Compound; Symmetry; Case; Functional; Remark; Result
vanadyl arsenate; #2; +2% biaxial strain in the (001) plane; LDA; doubtful; hole mass (harmonic mean over directions) 7.468 m_e
Mg₄As₂O₉; #147; at 6 GPa; HSE03; -; calculated smallest direct gap 2.996 eV